Within PBE, monoclinic ordered Sn0.25Ge0.5Si0.25O2 (#6) is found to have a mean electron effective mass of 0.21 m_e.
Within PBE0@PBE, the (010) surface of YTaO4 (P2/c) (10.7 Å film) is found to have an ionization energy of 9.22 eV.
Within PBE, hexagonal WCo(11-20) surface (#187) (4.0 Å film) is found to have a work function of 4.21 eV.
orthorhombic TiMo(010) surface (#65) (21.0 Å film) was studied in PBE, where its surface energy equals 2.18 J/m2.
orthorhombic TiGeSi(100) surface (#43) (7.3 Å film) was studied in PBE, where its work function equals 3.97 eV.
cubic titania (TiO2) (#227) was studied in PBE, where its calculated widest gap near the Fermi level equals 3.272 eV and its calculated gap between filled and empty levels equals 3.272 eV. As measured, TiO2 (phase not stated) has a band gap of 3.2 eV (bulk).
orthorhombic Cr3B4(100) surface (#71) (4.3 Å film) was studied in PBEsol (remark: doubtful), where its mean distance to the nearest neighbour equals 1.890 Å, its distance between the film's outermost nuclei equals 3.110 Å and its shortest distance between two atoms equals 1.696 Å.
The (010) surface plane of orthorhombic hafnium orthosilicate (HfSiO4) (#65) (13.0 Å film) was studied in PBE, where its calculated band gap equals 1.60 eV. Experimentally, bulk HfSiO4 (amorphous) has a band gap of 6.0 eV.
Within MACE-MPA-0 (machine-learned potential), orthorhombic Li9Sb2As (#63) is found to have a shear modulus (Hill average) of 27.13 GPa, a Young's modulus (Hill average) of 63.96 GPa, a highest zone-centre vibration of the computed cell of 424.1 cm⁻¹ and an energy of mixing from Li3Sb and Li3As in the P63/mmc structure of 9.439 meV/atom.
A neutral Sc interstitial (Sc_i) in half-Heusler ScNiSb (24-atom cell) was studied in PBE+U (remark: doubtful: the moment doesn't fit the electron count, so bands are partly filled on this k-mesh), where its net spin moment of the cell equals 0.778 μB and its largest spin moment on one atom equals 0.192 μB.
Within PBEsol, orthorhombic Al2Cu(001) surface (#71) (16.6 Å film) is found to have a work function of 4.20 eV.
Within r2SCAN, a Co atom occupying a Fe lattice site (Co_Fe) (4-fold site) in tetragonal ferrosoferric oxide (Fe3O4) (#141) (1 in 12) is found to have a density of states within about 0.4 eV of the Fermi level of 0.434 states/eV per atom, a spin polarisation near the Fermi level of -70.22 %, a net spin moment of the cell of 19 μB and a largest spin moment on one atom of 3.870 μB.